Calculated properties

| Compound | Space group | System | Functional | Remark | Surface energy γ [J/m²] |
|---|---|---|---|---|---|
| Al4 Au1 Cs1 Ga2(001) surface | P4/mmm | - | r2SCAN+rVV10 | - | 0.59 |
| tetragonal Mo2B(211) surface | I4/mcm | - | DFT (PBE) | - | 2.93 |
| Au2 Ba1 Si4 Th2(0001) surface | P-6m2 | another cut | DFT (PBE) | - | 1.03 |
| Co1 La1 Si1(001) surface | P4/nmm | - | DFT (PBE) | - | 0.37 |
| Br3 O2 Pb2 Tl1(11-2) surface | C2/m | - | optB86b-vdW | - | 0.36 |
| Ge3 Pt1 Th1(112) surface | I4mm | - | r2SCAN+rVV10 | - | 0.89 |
| BaBe3O4 | P-62c | (0001) surface, another cut | r2SCAN+rVV10 | - | 1.32 |
| Cu1 Te4 Zn3(221) surface | P-43m | - | DFT (PBE) | - | 0.33 |
| As1 K2 Pd3(0001) surface | P63/mmc | another cut | r2SCAN meta-GGA | - | 0.34 |
| Ga5 Ni4 Sn1(0001) surface | P3m1 | no spin | r2SCAN meta-GGA | - | 1.08 |
| Cd1 N1 Ti2(0001) surface | P63/mmc | - | r2SCAN meta-GGA | - | 1.66 |
| Be1 Pt2(110) surface | I4/mcm | - | DFT (PBE) | - | 1.61 |
| LuNi4Cd | F-43m | (111) surface, no spin | r2SCAN+rVV10 | - | 2.24 |
| KZnP | P63/mmc | (11-23) surface | r2SCAN+rVV10 | - | 0.70 |
| ThCr2Si2-type BaPd2As2(101) surface | I4/mmm | - | r2SCAN meta-GGA | - | 0.64 |
| BiRhS | P213 | (210) surface | r2SCAN+rVV10 | - | 1.22 |
| KPtSb | P63/mmc | (11-20) surface | DFT (PBE) | perhaps lowered by a distortion | 0.36 |
| Cs2 Cu1 H1 S2(201) surface | C2/m | - | r2SCAN+rVV10 | - | 0.26 |
| Ca2 La1 N1 Si1(101) surface | P4/mmm | - | r2SCAN+rVV10 | - | 1.06 |
| Fe1 Si1(110) surface | Pm-3m | no spin | DFT (PBE) | - | 1.65 |
| Ge1 I1 Mg1 Y1(10-12) surface | P3m1 | - | r2SCAN meta-GGA | - | 0.41 |
| Ba3 O1 Pt1(100) surface | Pnma | - | r2SCAN+rVV10 | - | 0.48 |
| As1 Ti1(10-11) surface | P63/mmc | - | r2SCAN meta-GGA | - | 1.31 |
| CaNi2Si2 | I4/mmm | (001) surface, no spin | r2SCAN meta-GGA | - | 1.41 |